Calculated properties

formula	space group	functional	energy offset between the first and second valence bands [eV]
tetragonal Rb2AgAuBr6 (rubidium silver gold bromide)	I4/mmm, #139	r²SCAN+rVV10	0.86